{"compound": "Na3I2Br", "space_group": "Immm, orthorhombic", "method": "r2SCAN+rVV10", "nearest neighbours (Na–Br) [Å]": 2.99, "nearest neighbours (Na–I) [Å]": 3.13}